1. In3AlP3As in P3m1, Si substituting for P (next to 1 Al and 3 In), 16.7% Si: WC (remark: doubtful) net spin magnetization integrated over the cell 0.178 Bohr magnetons, largest local magnetic moment (spin contribution) 0.043 Bohr magnetons
2. HfZrTi2O8 in Pm, No. 6, In substituting for Ti (InTi) (site 2 of 2), site fraction 1/4: PBEsol net spin magnetization integrated over the cell 1 Bohr magnetons, largest local magnetic moment (spin contribution) 0.135 Bohr magnetons
3. sphalerite-type CdTe, neutral Cd vacancy defect (VCd), supercell size: 32 atoms: LDA (remark: doubtful: the moment doesn't fit the electron count, so bands are partly filled on this k-mesh) net spin magnetization integrated over the cell 0.839 Bohr magnetons, largest local magnetic moment (spin contribution) 0.104 Bohr magnetons
4. NaBiSeTe in R3m, No. 160, neutral antisite Bi on the Te sublattice (BiTe), supercell size: 28 atoms: PBE net spin magnetization integrated over the cell 0.998 Bohr magnetons, largest local magnetic moment (spin contribution) 0.196 Bohr magnetons
5. HgS in P3_221, No. 154, Sb substituting for S (SbS), site fraction 1/12: PBE+D3 net spin magnetization integrated over the cell 1 Bohr magnetons, largest local magnetic moment (spin contribution) 0.827 Bohr magnetons
6. YAlO3 in R32, Ti substituting for Y, 12.5% Ti: PBE net spin magnetization integrated over the cell 1 Bohr magnetons, largest local magnetic moment (spin contribution) 0.877 Bohr magnetons
7. GaAlO3 in R-3, No. 148, Hg substituting for Ga (HgGa), site fraction 1/8: PBEsol net spin magnetization integrated over the cell 1 Bohr magnetons, largest local magnetic moment (spin contribution) 0.178 Bohr magnetons
8. wurtzite GaN in P6_3mc, No. 186, neutral Ga vacancy defect (VGa), supercell size: 36 atoms: PBEsol (remark: doubtful) net spin magnetization integrated over the cell 3 Bohr magnetons
9. tetragonal PbTiO3 in P4mm, No. 99, Ta substituting for Ti (TaTi), doped with 16.7% tantalum: PBE (remark: doubtful) net spin magnetization integrated over the cell 0.258 Bohr magnetons, largest local magnetic moment (spin contribution) 0.067 Bohr magnetons
10. α-CsCl, neutral Cs vacancy defect (VCs), supercell size: 32 atoms: PBEsol (remark: doubtful: the moment doesn't fit the electron count, so bands are partly filled on this k-mesh) net spin magnetization integrated over the cell 0.768 Bohr magnetons, largest local magnetic moment (spin contribution) 0.042 Bohr magnetons
11. Mg2ZnO3 in P-3m1, No. 164, N substituting for O (NO) (next to 3 Mg and 3 Zn), +3% biaxial strain in the (0001) plane (cubic {111}), 1 in 12 substituted: PBEsol net spin magnetization integrated over the cell 1 Bohr magnetons
12. SrMgF4 in Cmc21, Li substituting for Mg, 1 in 4: PBE net spin magnetization integrated over the cell 0.999 Bohr magnetons, largest local magnetic moment (spin contribution) 0.210 Bohr magnetons
13. α-Ga2O3 in R-3c, neutral Ga vacancy, 40-atom cell: BLYP+D3 net spin magnetization integrated over the cell 3 Bohr magnetons, largest local magnetic moment (spin contribution) 0.406 Bohr magnetons
14. Hf2TiS6 in P-3m1, No. 164, In substituting for Hf (InHf), doped with 25% indium: LDA (remark: doubtful) net spin magnetization integrated over the cell 0.081 Bohr magnetons, largest local magnetic moment (spin contribution) 0.021 Bohr magnetons
15. In4Ga3AlN8 in P3m1, neutral In interstitial, 48-atom cell: PBEsol (remark: doubtful: the cell, or its vacuum, may be too small for this result) net spin magnetization integrated over the cell 0.250 Bohr magnetons, largest local magnetic moment (spin contribution) 0.033 Bohr magnetons
16. Mg6SbAs3 in Cm, No. 8, neutral Mg vacancy defect (VMg) (site 1 of 6), supercell size: 30 atoms: HSE06 (remark: doubtful) net spin magnetization integrated over the cell 0.000 Bohr magnetons
17. CdZnIn4O8 in F-43m, No. 216, N substituting for O (NO) (next to 1 Cd and 3 In), doped with 6.25% nitrogen: PBEsol net spin magnetization integrated over the cell 0.999 Bohr magnetons, largest local magnetic moment (spin contribution) 0.411 Bohr magnetons
18. SnSSe in P3m1, No. 156, As substituting for S (AsS) (site 3 of 3), site fraction 1/12: PBE+D3(BJ) net spin magnetization integrated over the cell 1 Bohr magnetons, largest local magnetic moment (spin contribution) 0.152 Bohr magnetons
19. GaAl2N3 in P3m1, Sn substituting for Al (site 2 of 2), 1 in 8: PBE+D3(BJ) (remark: doubtful) net spin magnetization integrated over the cell 0.000 Bohr magnetons, largest local magnetic moment (spin contribution) 0.000 Bohr magnetons
20. HfZr3O8 in Amm2, No. 38, Nb substituting for Zr (NbZr) (site 1 of 2), site fraction 1/6: mBJ net spin magnetization integrated over the cell 1 Bohr magnetons, largest local magnetic moment (spin contribution) 0.903 Bohr magnetons
21. GeSiO4 in C2, No. 5, N substituting for O (NO) (site 2 of 5), site fraction 1/24: revTPSS net spin magnetization integrated over the cell 1 Bohr magnetons, largest local magnetic moment (spin contribution) 0.597 Bohr magnetons
22. WMoS3Se in P3m1, Fe substituting for Mo, 1 in 4: PBE+D3(BJ) net spin magnetization integrated over the cell 2.001 Bohr magnetons, largest local magnetic moment (spin contribution) 1.797 Bohr magnetons
23. WMoSTe3 in P-3m1, No. 164, Bi substituting for Te (BiTe) (site 1 of 3), site fraction 1/18: LDA (remark: doubtful) net spin magnetization integrated over the cell 0.197 Bohr magnetons, largest local magnetic moment (spin contribution) 0.042 Bohr magnetons
24. Ga4Al4P7As in P3m1, neutral Al vacancy (site 2 of 4), 48-atom cell: PBEsol+D3(BJ) (remark: doubtful) net spin magnetization integrated over the cell 1 Bohr magnetons
25. Hf3ZrS5Se3 in Pm, No. 6, neutral S vacancy defect (VS) (site 2 of 5), supercell size: 24 atoms: PBE+D3(BJ) (remark: doubtful: the moment doesn't fit the electron count, so bands are partly filled on this k-mesh) net spin magnetization integrated over the cell 1.547 Bohr magnetons, largest local magnetic moment (spin contribution) 0.186 Bohr magnetons
26. In5PAs4 in R3m, No. 160, Ge substituting for As (GeAs) (site 1 of 4), doped with 6.25% germanium: r²SCAN (remark: doubtful: the moment doesn't fit the electron count, so bands are partly filled on this k-mesh) net spin magnetization integrated over the cell 0.554 Bohr magnetons, largest local magnetic moment (spin contribution) 0.097 Bohr magnetons
27. kyanite (Al2SiO5) in P-1, No. 2, Mg substituting for Al (MgAl) (site 2 of 4), site fraction 1/8: r²SCAN net spin magnetization integrated over the cell 1 Bohr magnetons, largest local magnetic moment (spin contribution) 0.120 Bohr magnetons
28. alpha-AlF3 in R-3c, No. 167, neutral Al vacancy defect (VAl), supercell size: 32 atoms: PBE net spin magnetization integrated over the cell 3 Bohr magnetons, largest local magnetic moment (spin contribution) 0.387 Bohr magnetons
29. RbCl in R-3m, No. 166, Se substituting for Cl (SeCl), (111)-oriented, in-plane biaxial strain of +1%, 1 of 16 sites doped: PBE net spin magnetization integrated over the cell 1 Bohr magnetons
30. cubic Rb2S, I substituting for S (IS), doped with 12.5% iodine: PBEsol (remark: doubtful) net spin magnetization integrated over the cell 0.102 Bohr magnetons, largest local magnetic moment (spin contribution) 0.001 Bohr magnetons
31. InAl4Sb5 in Cm, No. 8, S substituting for Sb (SSb) (site 5 of 5), site fraction 1/15: WC (remark: doubtful) net spin magnetization integrated over the cell 0.055 Bohr magnetons, largest local magnetic moment (spin contribution) 0.006 Bohr magnetons
32. rhombohedral LaOF, neutral interstitial Cu atom (Cu_i), supercell size: 24 atoms: PBEsol net spin magnetization integrated over the cell 1 Bohr magnetons, largest local magnetic moment (spin contribution) 0.207 Bohr magnetons